Calculated properties

La2Ru3RhGe4 (P-4m2)
functional: r2SCAN
plasma frequency: 3.71 eV
rms Fermi velocity: 4.95 ×10⁵ m/s
resistivity times mean free path: 19.4 ×10⁻¹⁶ Ω m²
lowest plasma frequency: 3.03 eV
highest plasma frequency: 4.80 eV
resistivity times mean free path along best axis: 13.5 ×10⁻¹⁶ Ω m²

Ac2HfP2N6 (R-3m, rhombohedral)
functional: HSE06
calculated band gap: 2.83 eV

CaAcAlS4 (P21/m)
functional: r2SCAN shifted to the HSE06 gap
onset of direct absorption at 1 per μm: 3.98 eV
calculated onset above band gap: 1.21 eV
onset of direct absorption at 10 per μm: 4.47 eV
direct absorption at 589 nm: 0.00 per μm
efficiency of an ideal solar cell 0.5 μm thick by direct absorption: 0.4 %

Y6In5Al (Cmmm, orthorhombic)
functional: r2SCAN
resistivity times mean free path along worst axis: 23.9 ×10⁻¹⁶ Ω m²

La4Au3Ge (Pmm2, orthorhombic)
functional: r2SCAN
remark: metallic, and in good metals electrons carry most of the heat
bulk over shear modulus: 3.62
longitudinal sound speed: 3.19 km/s
transverse sound speed: 1.43 km/s
mean sound speed: 1.61 km/s
Debye temperature: 159 K
minimum lattice thermal conductivity: 0.37 W/(m K)

Y6C2OSe3 (C2/m, monoclinic)
functional: r2SCAN
volume: 19.6 Å³/atom

Zr5Ge3O (P63/mcm, hexagonal)
functional: r2SCAN
reflectance (450 nm): 47 %
reflectance (550 nm): 45 %
reflectance (633 nm): 47 %
reflectance (650 nm): 47 %

C7H8O3 (P-1, triclinic)
functional: r2SCAN+SOC
valence spin splitting: 0.00 meV
valence spin splitting coefficient α: 0.00 eV Å
conduction spin splitting: 0.00 meV
conduction spin splitting coefficient α: 0.00 eV Å

Cu2HgI2Cl2 (P2)
functional: r2SCAN+rVV10
energy above hull: 41 meV/atom
cohesive energy: 2.54 eV/atom
density: 5.61 g/cm³
formation energy with spin-orbit coupling: -0.458 eV/atom

HgPt2Se3 (P-3m1, trigonal)
functional: r2SCAN
states at the Fermi level per eV per atom of its element (Hg 5d): 0.011
states at the Fermi level per eV per atom of its element (Pt 5d): 0.088
states at the Fermi level per eV per atom of its element (Se 4p): 0.095

MgAu2Zn2 (I4/mmm)
functional: r2SCAN
remark: elastically unstable
density: 10.5 g/cm³

Cs2TaI4Br2 (C2/m)
functional: r2SCAN+rVV10
field gradient Vzz (Cs): -1.45 ×10²¹ V/m²
field gradient's asymmetry (Cs): 0.04
quadrupole coupling size (Cs): 0.121 MHz
highest NQR line (Cs): 0.026 MHz
field gradient Vzz (Ta): 9.53 ×10²¹ V/m²
field gradient's asymmetry (Ta): 0.06

Mn4Sb3 (C2/m, monoclinic)
functional: r2SCAN
magnetic moment: 0.54 μB/atom

Y5Ni2 (C2/c, monoclinic)
functional: r2SCAN
field gradient Vzz (Ni): 6.13 ×10²¹ V/m²
field gradient's asymmetry (Ni): 0.92
quadrupole coupling size (Ni): 24.0 MHz
highest NQR line (Ni): 13.6 MHz

KCe(CO3)(PO4) (P21)
functional: r2SCAN
electron density of states mass: 33 m_e
effective density of conduction states at 300 K: 4.8e+21 per cm³
distance to the next conduction band: 0.00 eV
hole mass: 11 m_e
hole density of states mass: 13 m_e
effective density of valence states at 300 K: 1.1e+21 per cm³

ScMgZrAl (F-43m, cubic)
functional: r2SCAN
colour CIELAB (L*): 79
colour CIELAB (a*): 2
colour CIELAB (b*): 1
colour CIELAB (C*): 2